First-principles data

formula  symmetry  theory  cell volume per atom [Å³/atom]
InSe2Y  R-3m  r2SCAN+rVV10  28.0
LaRh5Si2  Immm  DFT-r2SCAN  16.1
AgGa2Te3I  Cm  r2SCAN+rVV10  32.5
vacancy-ordered double perovskite Br6HfRb2  Fm-3m  r2SCAN+rVV10  32.8